| crystal | space group | method | result |
|---|---|---|---|
| Al1 O5 Ti1 Y1 | Pbam | r2SCAN | single-axis rms displacement u$_{rms}$ (Y, 0 K) 0.035 Å; single-axis rms displacement u$_{rms}$ (Al, 0 K) 0.042 Å; single-axis rms displacement u$_{rms}$ (Ti, 0 K) 0.036 Å; single-axis rms displacement u$_{rms}$ (O, 0 K) 0.053 Å |
| La2 Mn1 O2 Se2 | Cmc2$_1$ | r2SCAN | single-axis rms displacement u$_{rms}$ (La, 0 K) 0.034 Å; single-axis rms displacement u$_{rms}$ (Mn, 0 K) 0.053 Å; single-axis rms displacement u$_{rms}$ (O, 0 K) 0.057 Å; single-axis rms displacement u$_{rms}$ (Se, 0 K) 0.045 Å |
| Ba2 Ge1 N2 | Cmce | r2SCAN | single-axis rms displacement u$_{rms}$ (Ba, 0 K) 0.040 Å; single-axis rms displacement u$_{rms}$ (Ge, 0 K) 0.045 Å; single-axis rms displacement u$_{rms}$ (N, 0 K) 0.069 Å |
| Am6 Np1 O12 | R$\bar{3}$ | r2SCAN | single-axis rms displacement u$_{rms}$ (Np, 0 K) 0.025 Å; single-axis rms displacement u$_{rms}$ (Am, 0 K) 0.027 Å; single-axis rms displacement u$_{rms}$ (O, 0 K) 0.059 Å |